Calculated properties

Ag solute at the Σ3 (111)[1-10] STGB in fcc Cu, one solute atom per 0.66 nm² by r2SCAN (remark: this method missed its lab check) => segregation energy from a substitutional site in bulk Cu (negative if bound) (most stable site) 0.00 eV